DFT results

## 3C-SiC (space group F-43m), Cu on Si's site, 3C polytype, charge -1, spin 1, about C3v symmetry
DD-PBE0 on HSE06 geometries results
spin population summed over all C atoms: 1.30 electrons
spin population summed over all Cu atoms: 0.57 electrons
spin population summed over all Si atoms: 0.13 electrons